the reaction Rh(MeCp)(chd)* → Rh(chd)* + (MeCp)* on Rh(211) precovered with 1.7 (MeCp) per nm², 1.78 nm² cell, chd: 1,3-cyclohexadiene | optB88-vdW//rev-vdW-DF2 (remark: the same calculation in rev-vdW-DF2 missed its lab check on clean surfaces' barriers; the layer has a lower arrangement that the search missed; the barrier may be far too high, as the top wasn't joined to the reactant; no saddle, as the path falls straight to the products) | top of the proposed energy profile, with the gas-phase reactant as the zero of energy: -2.24 eV